Calculated properties

compound, system, method, remark, integrated spin density in charge state -1 [μ_B], "shortest interatomic distance from the H atom to a bonded neighbour, In, charge state -1 [Å]", "IAO charge of the H atom, charge state -1 [e]"
H interstitial near the amorphous Al2O3/amorphous InGaZn4O7 interface, "z = 1.2 Å into a-InGaZn4O7 (z = 0 at interface 1), nearest bonded atoms 1 O at q = +1 and 1 In at q = -1", HSE06 hybrid DFT, one site in one model, 0.00, 1.785, -0.29